Computed values

Task: estimate the r²SCAN+rVV10 result for a top Cu atom (originally bonded to 4 Cl) carrying 2 OCH3 (the surface has 2 Cl fewer) on CuCl<sub>2</sub>(001) (cell area 1.67 nm²) (remark: a lower magnetic state may exist; a state may be metastable).
Answer: Bader charge of the Cu atom 1.10 e, net Bader charge of all ligands -1.04 e, Δz(Cu), outward positive 0.30 Å, shortest copper–surface bond length 2.30 Å and remaining surface coordination of the Cu atom, ligands excluded 2

Q: What does r2SCAN meta-GGA give for Cu on Ta's site in B-Ta2O5 in C2/c?
A: The Bader charge of the Cu atom in charge state +3 is 1.45 e, the Bader charge of the Cu atom in charge state +1 is 1.36 e, the Bader charge of the Cu atom in charge state -2 is 1.56 e, the Bader charge of the Cu atom in charge state -3 is 1.34 e and the Bader charge of the Cu atom in charge state -4 is 1.00 e.